Crystal; Space group; Case; Method; Remark; Result
LaMnSbO6; P312; -3% biaxial strain in the (10-10) plane; r2SCAN; -; "largest atomic spin magnetic moment 2.618 μ_B; strain-induced change in total energy 17.71 meV/atom; mean in-plane stress (negative in compression) -7.252 GPa"
In3BN4; P-43m; at 3 GPa; PBEsol; -; near-Fermi-level density of states (DOS, window half-width ≈ 0.2 eV) 0.042 states/eV per atom
Zr2HfBa3O9; P-3m1; -; r2SCAN; -; average volume per atom 14.8 Å³ per atom
AgCoTe4; P2/m; at p = 0.5 GPa; PBEsol; -; average volume per atom 23.7 Å³ per atom
aluminium phosphide (AlP); P4_2/mnm; -; PBEsol; -; average volume per atom 21.4 Å³ per atom
Zr4TiVN6; P3m1; -; r2SCAN-L; -; near-Fermi-level density of states (DOS, window half-width ≈ 0.4 eV) 0.470 states/eV per atom
ordered Na0.5Li0.5BeAs; P-3m1; -; AM05; -; average volume per atom 16.8 Å³ per atom
Al6P3AsSb2; P3m1; -; revTPSS; doubtful; electron effective mass m* 0.24 mₑ
Sc2InN3; P-3m1; -3.6% biaxial strain in the (0001) plane, other dimensions held; PBEsol; -; "strain-induced change in total energy 53.65 meV/atom; mean in-plane stress (negative in compression) -21.93 GPa"
CV2; P-3m1; +3% axial strain along [0001] at fixed cross-section; GFN1-xTB (tight binding); -; "strain-induced change in total energy 8.145 meV/atom; axial stress under uniaxial loading (tensile positive) 6.114 GPa"
CdB2GeO6; R-3; -; r2SCAN; -; "stiffness matrix element C33 185.0 GPa; stiffness matrix element C44 51.83 GPa; ν (Hill average) 0.300; polycrystalline P-wave velocity 7.231 km/s; vt (polycrystal) 3.864 km/s; elastic Debye temperature θD 601.6 K"
LaSi2Sb; P4/mmm; -; HSE06; -; calculated band gap 0.00 eV